- diffusion of the interstitial O along the Σ3 (112)[1-10] symmetric tilt grain boundary in CsCl-type NiAl: RPBE (remark: not checked against measurements) segregation energy from the same defect in bulk NiAl (negative if bound) -0.97 eV